First-principles data

r²SCAN+rVV10 predicts that the antipolar Pbca phase of HfO2 with 3.12% cation-site Nb and 1.56% anion-site N substitution (0 GPa, Hf31NbO63N quasirandom supercell, single configuration) has an effective coordination number around Nb of 5.8, an average bond length of Nb of 2.047 Å, an effective coordination number around Hf of 6.9, an average bond length of Hf of 2.134 Å, an effective coordination number around O of 3.5 and an average bond length of O of 2.132 Å.